First-principles data

| crystal | symmetry | system | theory | remark | shortest H–C distance among the neighbors of H and of its initial site [Å] | radial force constant for the shortest H–C contact (counting C atoms neighbouring H or its unrelaxed site) [eV/Å²] | H–C distance for the 2nd nearest C atom among the neighbors of H and of its initial site [Å] | H–C stretching force constant for the 2nd nearest C atom among the neighbors of H and of its initial site [eV/Å²] | H–C distance for the 3rd nearest C atom among the neighbors of H and of its initial site [Å] | H–C bond-stretching force constant (3rd closest C atom among the neighbours of H and of its original site) [eV/Å²] |
|---|---|---|---|---|---|---|---|---|---|---|
| C | Fd-3m | H substitutional, charge state 0, 1 unpaired spin, H displaced from the lattice site | HSE | its small supercell probably lowers the symmetry; from a small supercell, whose images affect the defect strongly | 1.07 | 29.5 | 1.94 | 1.3 | 1.94 | 0.3 |